Simulation summary

Co$_2$PdNi$_3$ (P3m1) by PET-OMat-S (machine-learned potential) → isotropic shear modulus μ (Hill approximation) 89.37 GPa, isotropic Young's modulus in the Voigt–Reuss–Hill (VRH) scheme 231.1 GPa, single-crystal elastic constant C11 335.7 GPa, single-crystal elastic constant C12 131.0 GPa, single-crystal elastic constant C13 98.00 GPa, single-crystal elastic constant C33 347.5 GPa
In6GaP7 (R3m) by SevenNet-0 (machine-learned potential) → isotropic shear modulus μ (Hill approximation) 29.18 GPa, isotropic Young's modulus in the Voigt–Reuss–Hill (VRH) scheme 74.88 GPa, single-crystal elastic constant C11 97.43 GPa, single-crystal elastic constant C12 38.35 GPa, single-crystal elastic constant C13 35.85 GPa, single-crystal elastic constant C33 102.6 GPa
MnZn6 (Cmmm) by PET-OMat-S (machine-learned potential) → isotropic shear modulus μ (Hill approximation) 40.47 GPa, isotropic Young's modulus in the Voigt–Reuss–Hill (VRH) scheme 102.7 GPa, highest zone-center phonon frequency of the computed cell 259.7 cm^-1, ν$_H$ 0.269, polycrystalline longitudinal sound velocity 4.303 km s⁻¹, polycrystalline shear wave velocity 2.418 km s⁻¹
WSiC$_2$ (P-4m2) by MACE-MPA-0 (machine-learned potential) → isotropic shear modulus μ (Hill approximation) 69.54 GPa, isotropic Young's modulus in the Voigt–Reuss–Hill (VRH) scheme 186.8 GPa, single-crystal elastic constant C11 306.9 GPa, single-crystal elastic constant C12 115.0 GPa, single-crystal elastic constant C13 156.9 GPa, single-crystal elastic constant C33 323.6 GPa